{"compound": "antipolar orthorhombic (Pbca) Hf0.5Zr0.5O2 with Sc on 12.5% of the cation sites and W on 6.25% of the cation sites", "system": "stress-free, one quasi-random Hf13Zr13Sc4W2O64 cell", "method": "DFT (LDA)", "remark": "not checked against measurements", "energy relative to the polar Pca21 phase [meV per formula unit]": -10.7}
{"compound": "N/Cl anion-site codoped P21/c monoclinic ZrO2 at 1.56% and 1.56% of anion sites respectively", "system": "Zr32O62NCl cell at its equilibrium lattice parameters", "method": "HSE06 on r²SCAN+rVV10 geometries", "remark": "not checked against measurements", "energy relative to the polar Pca21 phase [meV per formula unit]": -63.4}
{"compound": "strontium-doped tetragonal HfO2 (P42/nmc), 3.12% of cation sites, with O vacancies on 1.56% (compensating) plus 1.56% (uncompensated) of O sites", "system": "cell and ions relaxed to zero stress, single Hf31SrO62 SQS cell", "method": "HSE06 on r²SCAN+rVV10 geometries", "remark": "the same calculation in r2SCAN+rVV10 missed its lab check; the tetragonal cell is distorted, and is tetragonal only on average", "energy relative to the polar Pca21 phase [meV per formula unit]": 41.0}
{"compound": "Mg/Nb co-doped tetragonal HfO2 (P42/nmc) with 3.12% Mg and 6.25% Nb on the cation sites", "system": "cell and ions relaxed to zero stress, single Hf29Nb2MgO64 SQS cell", "method": "r²SCAN+rVV10", "remark": "this method missed its lab check", "energy relative to the polar Pca21 phase [meV per formula unit]": 63.7}
{"compound": "antipolar orthorhombic (Pbca) HfO2 with Sr on 6.25% of the cation sites and compensating vacancies on 3.12% of the O sites, the dopants filling adjacent cation planes in turn normal to the polar phase's c axis", "system": "Hf30Sr2O62 cell at its equilibrium lattice parameters", "method": "r²SCAN+rVV10", "remark": "not checked against measurements", "energy relative to the polar Pca21 phase [meV per formula unit]": -10.4}
{"compound": "tetragonal (P42/nmc) Hf0.5Zr0.5O2 with N on 3.12% and F on 3.12% of the anion sites", "system": "cell and ions relaxed to zero stress, single Hf16Zr16O60N2F2 SQS cell", "method": "r²SCAN+rVV10", "remark": "this method missed its lab check; the tetragonal cell is distorted, and is tetragonal only on average", "energy relative to the polar Pca21 phase [meV per formula unit]": 52.8}